1. amorphous In-Ga-Zn oxide (In:Ga:Zn = 2:3:1), O atom (bonded to 2 In and 1 Ga at 1.83 to 2.15 Å), defect-free, quenched sample 5: DFT-r2SCAN (remark: such values missed their lab check; a learned potential made the glass) quadrupole coupling C_Q of ¹⁷O 6.18 MHz, field-gradient asymmetry η 0.12